[HSE06//r²SCAN+rVV10] Ge(100)-(2×1):H (one H on each dimer atom) after adsorbing 2.3 HF per nm², 1.28 nm² supercell (remark: a rebuilt layer, which a real surface needn't reach; r2SCAN+rVV10 missed its lab check on level shifts): shift of the vacuum level from the unmodified surface (against the potential deep in the slab) = 0.49 eV
[HSE06//r²SCAN+rVV10] pristine rutile GeO₂(110) after substitution of 2 F for each of 8.4 O/nm², 1.07 nm² supercell (remark: sensitive to the slab's thickness): shift of the vacuum level from the unmodified surface (against the potential deep in the slab) = 1.44 eV
[r²SCAN+rVV10] HBr/Y₂O₃(111) (bixbyite phase, coverage 3.1 nm⁻², clean starting surface), 1.94 nm² supercell (remark: a rebuilt layer, which a real surface needn't reach): shift of the vacuum level from the unmodified surface (against the potential deep in the slab) = 0.44 eV
[HSE06//r²SCAN+rVV10] initially bare 4H-SiC(112̄0) after adsorption of 18.6 H per nm², 1.07 nm² supercell (remark: a rebuilt layer, which a real surface needn't reach; r2SCAN+rVV10 missed its lab check on level shifts): shift of the vacuum level from the unmodified surface (against the potential deep in the slab) = -0.81 eV
[HSE06//r²SCAN+rVV10] bare GaAs(110) following chlorine adsorption, 17.7 × 10¹⁴ cm⁻² Cl added, 1.35 nm² supercell (remark: a rebuilt layer, which a real surface needn't reach; r2SCAN+rVV10 missed its lab check on level shifts): shift of the vacuum level from the unmodified surface (against the potential deep in the slab) = 1.75 eV
[HSE06//r²SCAN+rVV10] initially bare Si(100), with buckled dimers (p(2×2)), after adsorbing 3.4 S per nm², 1.18 nm² cell (remark: a rebuilt layer, which a real surface needn't reach; r2SCAN+rVV10 missed its lab check on level shifts): shift of the vacuum level from the unmodified surface (against the potential deep in the slab) = 0.56 eV
[r²SCAN+rVV10] a rearranged form of amorphous Al2O3 with F, after adsorbing 5.4 HF per nm², 1.11 nm² cell (remark: a rebuilt layer, which a real surface needn't reach; one patch of a glass that a learned potential made): shift of the vacuum level from the unmodified surface (against the potential deep in the slab) = -1.07 eV
[r²SCAN+rVV10] AlN(0001) (0.75 ML OH and 0.25 ML H₂O filling the Al top sites) + 6.0 HF adsorbed per nm², 1.00 nm² supercell (remark: a rebuilt layer, which a real surface needn't reach; the polar slab has an unscreened field; the starting surface has a lower form): shift of the vacuum level from the unmodified surface (against the potential deep in the slab) = 1.28 eV
[rev-vdW-DF2//r²SCAN+rVV10] hydroxylated, reconstructed tetragonal SrTiO₃(001) with a SrO termination, twofold Sr-bridging OH and lattice OH, following replacement of 0.8 OH per nm² by F, 1.21 nm² supercell: shift of the vacuum level from the unmodified surface (against the potential deep in the slab) = 0.27 eV
[HSE06//r²SCAN+rVV10] initially adsorbate-free p(2×2) buckled-dimer Si₀.₅Ge₀.₅(100), bearing 9.8 adsorbed H atoms per nm², 1.23 nm² supercell (remark: a rebuilt layer, which a real surface needn't reach; one random arrangement of the alloy; r2SCAN+rVV10 missed its lab check on level shifts): shift of the vacuum level from the unmodified surface (against the potential deep in the slab) = -0.25 eV
[HSE06//r²SCAN+rVV10] m-WO₃(001), initially bare, θ(HCl) = 3.7 nm⁻², 1.08 nm² supercell: shift of the vacuum level from the unmodified surface (against the potential deep in the slab) = 0.53 eV
[rev-vdW-DF2//r²SCAN+rVV10] GaN(10-10), with one NH2 on each top Ga and one H on each top N, after adsorbing 2.0 HCl per nm², 0.99 nm² cell: shift of the vacuum level from the unmodified surface (against the potential deep in the slab) = 0.98 eV
[r²SCAN+rVV10] initially bare wurtzite ZnO(10-10), after replacing 1.5 O per nm² by 2 Br each, 1.34 nm² cell (remark: a rebuilt layer, which a real surface needn't reach): shift of the vacuum level from the unmodified surface (against the potential deep in the slab) = 0.05 eV
[rev-vdW-DF2//r²SCAN+rVV10] initially bare rutile TiO2(110), after replacing 2.6 O per nm² by S, 1.15 nm² supercell (remark: sensitive to the slab's thickness): shift of the vacuum level from the unmodified surface (against the potential deep in the slab) = 0.23 eV
[HSE06//r²SCAN+rVV10] initially bare β-Si3N4(10-10), after replacing 1.5 N per nm² by 3 Br each, 1.32 nm² cell (remark: a rebuilt layer, which a real surface needn't reach): shift of the vacuum level from the unmodified surface (against the potential deep in the slab) = -0.09 eV
[r²SCAN+rVV10] OH-covered am-Ta₂O₅ in a rearranged geometry, with 0.8 × 10¹⁴ OH/cm² replaced by Br, 1.27 nm² supercell (remark: one patch of a glass that a learned potential made; the starting surface has a lower form): shift of the vacuum level from the unmodified surface (against the potential deep in the slab) = 0.24 eV
[rev-vdW-DF2//r²SCAN+rVV10] HCl-exposed hydroxylated m-HfO₂(001) (starting surface 7.6 bridging OH/nm², HCl uptake 0.9 per nm²), 1.05 nm² supercell: shift of the vacuum level from the unmodified surface (against the potential deep in the slab) = -0.02 eV
[rev-vdW-DF2//r²SCAN+rVV10] diamond(100)-(2×1), with one H on each dimer atom, after replacing 1.0 H per nm² by Br, 1.01 nm² supercell (remark: r2SCAN+rVV10 missed its lab check on level shifts): shift of the vacuum level from the unmodified surface (against the potential deep in the slab) = 0.43 eV
[rev-vdW-DF2//r²SCAN+rVV10] initially clean m-ZrO₂(001) with 2.8 HBr/nm² adsorbed (rearranged structure), 1.07 nm² supercell (remark: a rebuilt layer, which a real surface needn't reach): shift of the vacuum level from the unmodified surface (against the potential deep in the slab) = 0.06 eV
[rev-vdW-DF2//r²SCAN+rVV10] bare InP(110) following iodine adsorption, 4.1 × 10¹⁴ cm⁻² I added, 1.47 nm² supercell (remark: a rebuilt layer, which a real surface needn't reach; r2SCAN+rVV10 missed its lab check on level shifts): shift of the vacuum level from the unmodified surface (against the potential deep in the slab) = 0.81 eV
[r²SCAN+rVV10] α-quartz SiO2(10-10) with 7.6 vicinal silanols per nm², after adsorbing 4.6 HF per nm², 1.31 nm² supercell: shift of the vacuum level from the unmodified surface (against the potential deep in the slab) = 0.23 eV